First-principles data

Formula	Symmetry	Theory	Result
ThAu2Al2	No. 129	r2SCAN	interband ε2 (0.5 eV) 39; interband ε2 (0.75 eV) 29; interband ε2 (1 eV) 28; interband ε2 (1.25 eV) 22; interband ε2 (1.5 eV) 19; interband ε2 (2 eV) 21
Ba3Mg2Zn4	C2/m	r2SCAN	interband ε2 (3 eV) 7.4; interband ε2 (5 eV) 2.9
ZnGaSn	No. 216	r2SCAN	interband ε2 (0.5 eV) 33; interband ε2 (0.75 eV) 49; interband ε2 (1 eV) 62; interband ε2 (1.25 eV) 42; interband ε2 (1.5 eV) 24; interband ε2 (2 eV) 16
Y2Pt3GaGe4	No. 115	r2SCAN	interband ε2 (0.5 eV) 44; interband ε2 (0.75 eV) 36; interband ε2 (1 eV) 26; interband ε2 (1.25 eV) 21; interband ε2 (1.5 eV) 23; interband ε2 (2 eV) 18
Y3Ga8Al3	Immm	r2SCAN	interband ε2 (3 eV) 19; interband ε2 (5 eV) 6.9
Ba2Ag3Sn6	No. 189	r2SCAN	interband ε2 (0.5 eV) 81; interband ε2 (0.75 eV) 47; interband ε2 (1 eV) 29; interband ε2 (1.25 eV) 32; interband ε2 (1.5 eV) 29; interband ε2 (2 eV) 24
Fe2In2O7	No. 227	r2SCAN+U	interband ε2 (0.5 eV) 6.3; interband ε2 (0.75 eV) 10; interband ε2 (1 eV) 7.4; interband ε2 (1.25 eV) 3.8; interband ε2 (1.5 eV) 3.0; interband ε2 (2 eV) 4.0
TiIrZn2	No. 59	r2SCAN	interband ε2 (3 eV) 18; interband ε2 (5 eV) 9.2
Y4Mg3Bi	No. 166	r2SCAN	interband ε2 (3 eV) 12; interband ε2 (5 eV) 5.4
Ca3La2Ir2	No. 12	r2SCAN	interband ε2 (3 eV) 11; interband ε2 (5 eV) 5.8
Mg4GaSn	No. 12	r2SCAN	interband ε2 (3 eV) 8.1; interband ε2 (5 eV) 1.5
BaRh	R-3m	r2SCAN+rVV10	interband ε2 (3 eV) 12; interband ε2 (5 eV) 3.9
Pd3Se4	Fd-3m	r2SCAN	interband ε2 (3 eV) 10; interband ε2 (5 eV) 4.9
CaAg2As2	No. 139	r2SCAN	interband ε2 (0.5 eV) 43; interband ε2 (0.75 eV) 19; interband ε2 (1 eV) 14; interband ε2 (1.25 eV) 15; interband ε2 (1.5 eV) 14; interband ε2 (2 eV) 13
La2NiAuZn	No. 11	r2SCAN	interband ε2 (0.5 eV) 81; interband ε2 (0.75 eV) 52; interband ε2 (1 eV) 40; interband ε2 (1.25 eV) 29; interband ε2 (1.5 eV) 21; interband ε2 (2 eV) 18
Ba3La3YTe8	R-3m	r2SCAN+rVV10	interband ε2 (0.5 eV) 3.2; interband ε2 (0.75 eV) 1.9; interband ε2 (1 eV) 0.74; interband ε2 (1.25 eV) 0.62; interband ε2 (1.5 eV) 1.4; interband ε2 (2 eV) 0.63
PdCuAg	C2/m	r2SCAN	interband ε2 (0.5 eV) 25; interband ε2 (0.75 eV) 12; interband ε2 (1 eV) 12; interband ε2 (1.25 eV) 16; interband ε2 (1.5 eV) 17; interband ε2 (2 eV) 13
Pt3Zn8	No. 12	r2SCAN	interband ε2 (3 eV) 14; interband ε2 (5 eV) 7.6
ScMgZnAl	No. 216	r2SCAN	interband ε2 (3 eV) 22; interband ε2 (5 eV) 6.5
ScAuP2	No. 129	r2SCAN	interband ε2 (3 eV) 16; interband ε2 (5 eV) 7.8
Ni2PtSn6	P-31m	r2SCAN	interband ε2 (0.5 eV) 110; interband ε2 (0.75 eV) 73; interband ε2 (1 eV) 48; interband ε2 (1.25 eV) 35; interband ε2 (1.5 eV) 28; interband ε2 (2 eV) 24
Pd8AgGe2	No. 71	r2SCAN	interband ε2 (0.5 eV) 84; interband ε2 (0.75 eV) 52; interband ε2 (1 eV) 39; interband ε2 (1.25 eV) 35; interband ε2 (1.5 eV) 29; interband ε2 (2 eV) 19
ditungsten trinitride	No. 194	r2SCAN+rVV10	interband ε2 (3 eV) 12; interband ε2 (5 eV) 11
Zr3SiC2	No. 194	r2SCAN	interband ε2 (3 eV) 15; interband ε2 (5 eV) 8.7